Simulation summary

* (0001) face of α-quartz (SiO₂) carrying 9.7 geminal silanol groups per square nanometre, ordered monolayer of the silanetriol C11H27NO3Si (O-H* + R-Si(OH)3 → O-Si(OH)2R* + H2O, R = 11-aminoundecyl), Γ = 3.25 molecules nm⁻², 2/cell: optB88-vdW on rev-vdW-DF2 geometries (remark: not checked against measurements; the silanes aren't cross-linked) reaction energy per molecule relative to the uncoated surface and gas-phase molecules (negative = favorable) -1.88 eV
* gas-phase ligand-exchange reaction Ti(CH₃)Cl₃ + SiH(CH₃)₃ → TiHCl₃ + Si(CH₃)₄: r2SCAN-D4//ωB97X-D3(BJ) (remark: not checked against measurements) heat of reaction ΔH at 298 K 20.2 kJ mol⁻¹
* ferromagnetic Co(0001) with one Co atom at a depth of 1.9 Å replaced by Nb: r2SCAN+rVV10 on rescaled rev-vdW-DF2 geometries (remark: the same calculation in rev-vdW-DF2 missed its lab check on pure metals) ΔE for host + Nb(s) → host with Nb replacing one Co + Co(s, ferromagnetic) 0.64 eV, segregation energy relative to the equivalent site 4.0 Å below the surface (negative if this site is favored) -0.05 eV
* SiF₂ adsorbed at the bare (1̄11) face of monoclinic ZrO₂, adsorbed as the whole molecule, 0.75 per square nanometre: RPBE-D3//r2SCAN+rVV10 (remark: not checked against measurements; electrons probably enter the slab's conduction band, so it's sensitive to the cell and method; a bond of the surface opens) adsorbate binding energy Eb (more negative = stronger binding) -0.95 eV
* HfO₂ [Pca2₁], pair made of La substituting for Hf and La substituting for Hf, charge -1, spin 1/2, about C1 symmetry, nucleus: O with 3 Hf at 2.07 to 2.14 Å, 2.68 Å from the atom with the most spin: HSE06 (remark: this charge is never the stable one; the defect's images may have set the spin's place; the electron may be partly the host's own) isotropic ¹⁷O hyperfine constant A_iso -5.46 MHz, anisotropic ¹⁷O hyperfine coupling constant b (A∥ = a + 2b) -5.78 MHz, ¹⁷O quadrupolar coupling constant CQ 1.28 MHz, η 0.72, integrated spin magnetization in the atom's Voronoi volume 0.032 electrons, s-orbital spin population in the atom's PAW sphere 0.001 electrons
* Pd₂Si [P6̄2m], freestanding 0.32 nm thick membrane with (112̄0) surface orientation, made, 5-atomic-layer slab with inequivalent surfaces, Pd termination on top, cleaved 0.44 Å above the next Pd layer, current in the [0001] direction at 300 K: r2SCAN (remark: not checked against measurements) Sharvin conductance per unit width with EF shifted by +0.1 eV 1.40 G₀/nm, Sharvin conductance per unit width with EF shifted by +0.2 eV 1.83 G₀/nm
* substitutional S at the Si site 5.0 Å below the Si/Ti-terminated TiSi(210) surface, a > c > b: rev-vdW-DF2 (remark: this method missed its lab check on pure metals) S_Si defect formation energy with chemical potentials from gas-phase H₂S minus H₂ for S and the elemental solid for Si -0.03 eV
* HfB₂ [P6/mmm], F interstitial defect, energetically preferred site, F with 3 Hf and 8 B neighbors, referenced to F₂ gas: r2SCAN (remark: not checked against measurements) solution energy without ZPE correction 3.08 eV, E_sol (with ZPE) 3.15 eV
* bare Ru(0001), band of the antisymmetric C-H stretch of CH3 bonded to Al (2 modes per cell) at the reacting site before the step AlMe2* → AlMe* + Me* (earlier: AlMe3 monomer dissociates at its bond to Me), 1.0 nm² cell: rev-vdW-DF2 (remark: not checked against measurements; one Me had left the Al atom beforehand, which the equation doesn't show; other bonds also changed, which the equation doesn't show) IR band intensity per simulation cell (electric field along the surface normal) 0.0 km/mol
* lone Pd ad-atom on Ti(0001): PBEsol (remark: the program warned about an electronic state) d(ad–Ti), shortest, most stable site 2.48 angstrom, adatom height at the lowest-energy site, relative to the outermost atom of the clean surface 1.75 angstrom, adatom spin moment magnitude (Hirshfeld) at the preferred adsorption site 0.01 μ_B
* reaction Mo(PhEt)2* → Mo(cyclo[C(CHCH3)CHCHCHCHCH])(PhEt)* + H* on Mo(321) precovered with 7.8 O per nm², 1.67 nm² cell, PhEt: ethylbenzene: harmonic transition-state theory on r2SCAN+rVV10//rev-vdW-DF2 (remark: the same calculation in rev-vdW-DF2 missed its lab check on clean surfaces' barriers; may be too fast, as any rise to the separated fragments isn't counted) log10 γ (reaction probability per gas-phase collision with the surface, no blocking by the layer, 300 °C) 0.0
* amorphous HfO2 on monolayer MoS2, Mo atom (bonded to 5 S at 2.37 to 2.40 Å; 2.3 Å from the defect's centre; 3.0 Å into the monolayer MoS2 from the other interface) at an S vacancy (charge -2; spin moment 2 μB; 1.5 Å into the monolayer MoS2 from the interface) in a stack: r2SCAN ΔSCF on HSE06+D3(BJ) geometries (remark: atoms' shifts narrowly missed their lab check; one small model of the interface; the mean of any spin-split line) Mo 3d core-level binding-energy shift relative to the mean line inside the defect-free monolayer MoS₂ -1.39 eV
* Ge-I, S-vacancy complex, at the measured lattice, charge -1, spin 1/2, about Cs symmetry, nucleus: Ge with 3 Ge at 2.48 to 2.53 Å, with the most spin, mean of 2 alike: r2SCAN on HSE06 geometries (remark: probably depends on the cell's size; sensitive to the k-mesh) integrated spin magnetization in the atom's Voronoi volume 0.154 electrons
* NbSi₂ [P6₂22], Cu solute, chemical potentials bounded by the elemental phases or spontaneous vacancy formation, competing compounds not considered: r2SCAN (remark: not checked against measurements) activation energy for interstitial diffusion at equilibrium under Nb-rich conditions, referenced to the most stable site 3.29 eV, activation energy for interstitial diffusion at equilibrium under Si-rich conditions, referenced to the most stable site 2.48 eV
* bixbyite In₂O₃ [Ia3̄], Bi substituting for In, C2 site of the In sublattice, net charge +2, 1x10^20 defects per cm^3, ignoring scattering by free electrons and holes: PBEsol (partly with r2SCAN force constants) + T-matrix and Boltzmann transport (remark: the same calculation in r2SCAN missed its lab check on dopants that give free carriers) LTC at 300 K with the defect modelled solely by its mass difference ΔM 11.7 W/mK
* Mo₂N(001) (β phase, bare surface), etch step XeF2(g) → F (on 1 Mo) + XeF (near the surface, with no covalent bond to it) (XeF2 breaking its Xe-F bond), surface area of 1.44 nm² per cell: r2SCAN+rVV10 (remark: not checked against measurements; no saddle was found; r2SCAN+rVV10's magnetism here may be an artefact; the surface is metastable, as it has a lower form) activation energy from the initial state 0.00 eV
* CH₃N(CH₃)CH₂CH₂N adsorbed on the Co/Si termination of CoSi₂(110): RPBE//rev-vdW-DF2 (remark: the same calculation in rev-vdW-DF2 missed its lab check) formation energy referenced to gas-phase CH₄, NH₃ and H₂ 4.55 eV
* beta-Si₃N₄ [P6₃/m], pair made of Ti substituting for Si and Al substituting for Si, charge -1, atom: N with 1 Si at 1.69 Å, 1 Al at 1.83 Å and 1 Ti at 1.83 Å, 1.8 Å from the defect: PBEsol ΔSCF on r2SCAN geometries (remark: such values missed their lab check) nitrogen 1s core-electron binding energy minus its value at the same site in the defect-free lattice -1.59 eV, ΔEB(N 1s) relative to the perfect-crystal N site average -1.50 eV
* a-Ga₂O₃, Ga atom (bonded to 5 O at 1.87 to 2.09 Å) (the lower in coupling of 2 such), undefected host, quenched structure no. 6: r2SCAN (remark: such values missed their lab check; a learned potential made the glass) ⁷¹Ga C_Q -26.9 MHz, quadrupole asymmetry parameter η 0.54
* pristine p(2×2)-reconstructed Si₀.₅Ge₀.₅(100) slab with tilted dimers after O adsorption at 1.6 per nm², removal of one surface atom as SiO(g), surface area of 1.23 nm² per cell: RPBE//r2SCAN+rVV10 (remark: not checked against measurements; a rebuilt layer, which a real surface needn't reach; an upper bound; one random arrangement of the alloy) lowest-energy removal cost among the sites examined, any ligands taken off the surface 2.86 eV
* decomposition of adsorbed CCCHCHCHCO to adsorbed CHCHCHCC and adsorbed CO on the Ir(100) surface: r2SCAN+rVV10//rev-vdW-DF2 (remark: not checked against measurements) ΔrE for separately adsorbed species -1.02 eV
* Si-Ge hydrolysis step in acidic wet etching of SiGe (modeled by the Si(OH)₃-GeH₃ cluster) with aqueous H₃O⁺, associative attack at 1 molar etchant, with 3 more water molecules included explicitly: ωB97M-V/SMD//B3LYP-D4 (remark: this method missed its lab check; the change with temperature is unreliable; probably too high, as the hydronium must stay beside the bond; ωB97M-V's barriers for Ge and SiGe are far above those from measured etch rates) activation free energy at 80 °C (largest rise from the reactants or any earlier minimum) 136.2 kJ mol⁻¹, log10 of the Eyring rate constant per bond (s⁻¹) at 80 °C and 1 M etchant -7.3, activation free energy at 160 °C (largest rise from the reactants or any earlier minimum) 153.4 kJ mol⁻¹, log10 of the Eyring rate constant per bond (s⁻¹) at 160 °C and 1 M etchant -5.5
* a-InGaZnO (In:Ga:Zn = 4:1:1), O atom (bonded to 2 In and 1 Ga; 3.76 Å from the defect) at an O vacancy holding two H (charge 0; as two H on metals; the missing O was bonded to 3 In and 1 Zn; nearest metals In at 2.2 Å, Zn at 2.2 Å, In at 2.3 Å, In at 2.5 Å and Ga at 3.2 Å): HSE06 on r2SCAN geometries (remark: such values missed their lab check; a learned potential made the glass) ¹⁷O QCC (C_Q) 5.53 MHz
* InGaZnO₄ [P2/m], N interstitial defect, Ga and Zn ordered in rows, charge 0, spin 1/2, about Cs symmetry, nucleus: Zn with 4 O at 1.96 to 1.99 Å, 3.22 Å from the atom with the most spin, mean of 2 alike: r2SCAN on HSE06 geometries (remark: the isotropic part lacks core polarization) isotropic hyperfine coupling constant of ⁶⁷Zn -0.37 MHz, axial hyperfine parameter b(⁶⁷Zn) (where A∥ = a + 2b) 0.16 MHz
* ferroelectric LiTaO₃ [R3c], Pt substituting for Li, chemical potentials referenced to the elemental phases: HSE06 (remark: a hybrid suits this metal reservoir poorly; not checked against measurements) defect formation energy at mid-gap 4.47 eV, most stable charge state with the Fermi level at midgap 3 e, E_form at the VBM (q = +5) -4.67 eV, E_form at the VBM (q = +4) -4.29 eV, E_form at the VBM (q = +3) -3.67 eV, E_form at the VBM (q = +1) 2.81 eV
* Ge–Si bond oxidation in GeH₂(OH)-SiH₃ (SiGe cluster model) by aqueous H₂SO₅, +3 explicit H2O, [preassociated etchant] = 1 M, stepwise oxidation: ωB97M-V/C-PCM//B3LYP-D4 (remark: this method missed its lab check) relative Gibbs energy of the pre-reactive complex (25 °C, separated reactants as zero) 5.3 kJ mol⁻¹, relative Gibbs energy of the intermediate (bond unbroken, 25 °C, separated reactants = 0) 74.7 kJ mol⁻¹, Gibbs energy of the second transition state relative to the separated reactants (Ge-O forms, Ge-Si breaks, O-O breaks and H transfer, 25 °C) 82.5 kJ/mol, G(product complex) − G(separated reactants) at 25 °C -444.9 kJ mol⁻¹
* sapphire (Al₂O₃), F substituting for O, spin magnetic moments of 1 and 0 μB in charge states 0 and -1, respectively: DD-r2SCAN (remark: one charge is never the lowest (negative U); it has rearranged away from the named sites) (0/-) charge transition level above the VBM 8.31 eV, (0/-) charge transition level below the CBM 1.84 eV
* a-InGaZnO (In:Ga:Zn = 1:2:1), O atom (bonded to 1 In, 1 Ga and 2 Zn; 3.25 Å from the defect) at interstitial H (charge -1; as H on metal; nearest metals Zn at 1.6 Å, Ga at 1.9 Å, Ga at 3.0 Å, Ga at 3.1 Å and Ga at 3.2 Å): HSE06 on r2SCAN geometries (remark: such values missed their lab check; a learned potential made the glass; usually not the lowest form at this charge) ¹⁷O QCC (C_Q) -2.74 MHz
* an In vacancy near the interface of Al2O3 on As-terminated In0.5Ga0.5As(001), 5.4 Å into the In0.5Ga0.5As from interface 2, the lower As-terminated (001) face of In0.5Ga0.5As against Al2O3, at a site bonded to 4 As: HSE06 (remark: one site in one model; one charge is only metastable; this method missed its lab check) defect transition level (-1/-2) above EV of In₀.₅Ga₀.₅As 1.08 eV, distance below the In₀.₅Ga₀.₅As CBM of the Fermi level at which charge states -1 and -2 have equal formation energy -0.56 eV, defect level (-1/-2) above EV of a-Al₂O₃ 4.67 eV, EC − Et (-1/-2, a-Al₂O₃) 0.77 eV, defect transition level (-1/-3) above EV of In₀.₅Ga₀.₅As 0.91 eV, distance below the In₀.₅Ga₀.₅As CBM of the Fermi level at which charge states -1 and -3 have equal formation energy -0.39 eV
* clean Cu(100) surface, surface Cu atom (bonded to H and 8 Cu, and to Si of the adsorbate; 0.1 Å above the adsorbate-free surface's top heavy atom; one of 4 alike) beside reacted Si2H6 (split into 2 × SiH3 (on Cu)), θ = 0.99 nm⁻²: r2SCAN ΔSCF on r2SCAN+rVV10 geometries (remark: its lab check passed, but had no case like this; other products may be lower) Cu 2p3/2 core-level binding energy (CLBE, Fermi-level reference, aligned to one measured peak) 933.02 eV, Cu 2p3/2 chemical shift referenced to the substrate's own Cu 2p3/2 line 0.22 eV, Cu 2p3/2 XPS shift due to initial-state effects, measured from the substrate's own peak 0.16 eV, Cu 2p3/2 core-level shift from the substrate line (final-state part only) 0.06 eV
* amorphous SiBCN with 8% H (modelled as Si28B24N54C8H10), reaction B-N + HBr → B-Br + H-N of one molecule with one B-N bond, at one 1.45 Å bond picked for a low transition state, with the attacked B bonded to 3 N, and the leaving N to 1 H and 2 B at angles of 104° and 118° to the bond, in the product: r2SCAN+rVV10 (remark: the glass is a bond-switching model; the molecule splits at another bond first; the attacked bond doesn't fully break) net Bader charge of the boron atom under attack 2.16 e, atoms-in-molecules (AIM) net charge of the leaving nitrogen -1.77 e, net atomic charge of the molecule's Br from Bader analysis -0.59 e, Bader charge on the transferred H atom 0.45 e
* alpha-GaN, pair made of a F interstitial defect and Zn substituting for Ga, charge -1, Cs symmetry, local vibrational mode: the 2nd highest of 6, mostly of atoms other than the defect's F: r2SCAN (remark: may lie within the host's longitudinal optical band) KE(N)/KE(mode) for N at 2.48 Å from defect F (higher ratio of 2 such atoms) 0.32, fraction of the mode's kinetic energy on an N atom 2.48 Å from the defect's F (smaller fraction of 2 such atoms) 0.17, KE(N)/KE(mode) for N at 2.40 Å from defect F (higher ratio of 2 such atoms) 0.12, fraction of the mode's kinetic energy on an N atom 2.40 Å from the defect's F (smaller fraction of 2 such atoms) 0.10, fractional contribution to the kinetic energy of the mode from one nitrogen atom located 2.70 Å from the defect fluorine 0.02